compound & case & method & shortest Cl-Al distance [Å] & shortest Cl-Sc distance [Å] & Bader charge of the Cl solute [e] & expansion normal to the boundary, relative to the clean one [Å] \\
\hline
Cl on the Al site at the Σ3 (112)[1$\bar{1}$0] symmetric tilt GB in L1_2 Al$_{3}$Sc & solute coverage of 1.22 nm⁻² & r²SCAN & 2.64 & 2.70 & -0.99 & 0.10 \\